DFT results

Na3LiWO5 (P-1, triclinic)
functional: DFT (r2SCAN)
average second-order on-site IFC of Na atoms: 75 N/m
average second-order on-site IFC of Li atoms: 55 N/m
average second-order on-site IFC of W atoms: 693 N/m
average second-order on-site IFC of O atoms: 219 N/m

FeAs4 (C2/m, monoclinic)
functional: DFT (r2SCAN)
average second-order on-site IFC of Fe atoms: 239 N/m
average second-order on-site IFC of As atoms: 184 N/m

Sr2(SeO4)F2 (C2/c, monoclinic)
functional: DFT (r2SCAN)
average second-order on-site IFC of Sr atoms: 116 N/m
average second-order on-site IFC of Se atoms: 967 N/m
average second-order on-site IFC of O atoms: 263 N/m
average second-order on-site IFC of F atoms: 74 N/m

C49 TiSi2 (Cmcm)
functional: DFT (r2SCAN)
average second-order on-site IFC of Ti atoms: 221 N/m
average second-order on-site IFC of Si atoms: 168 N/m